Calculated properties

formula, symmetry, case, functional, result
tetragonal Zr₄Ta₃Nb₄VN₄, "I4mm, No. 107", -, GGA-PBEsol, average DOS within approximately ±0.4 eV of the Fermi level 0.716 states/eV per atom; mixing energy relative to ZrTaNbN and ZrNbVN in the P4mm structure 15.01 meV per atom
monoclinic Ba₃Zn₄Ga₂, "C2/m, No. 12", -, HSE06, average DOS within approximately ±0.4 eV of the Fermi level 0.612 states/eV per atom
Zr3RhNiAuZn3, P3, "neutral Au-on-Zn antisite, 27-atom cell", WC, average DOS within approximately ±0.4 eV of the Fermi level 0.663 states/eV per atom
rhombohedral ordered In₃Se₃.₅S₀.₅, "R3m, No. 160", large pair separation, r²SCAN+D3(BJ), average DOS within approximately ±0.4 eV of the Fermi level 0.169 states/eV per atom; pair binding energy (negative = bound) 0.056 eV